Computed values

| formula | system | theory | remark | result |
|---|---|---|---|---|
| Si–Cl bond-breaking reaction of SiH$_3$-Cl with water in the aqueous phase | extra explicit H2O: 3, medium: pure water, mechanism: associative | B3LYP-D4/C-PCM | this method missed its lab check | free energy difference at 25 °C between the two points that fix the ωB97M-V barrier (upper minus lower) 24.8 kJ/mol |
| gas-phase reaction GaEt2 → GaEt + Et | - | PBE0-D3(BJ) | not checked against measurements | BDE at 298 K 126.8 kJ/mol; entropy of reaction at 298 K and 1 bar 178 J/(mol K) |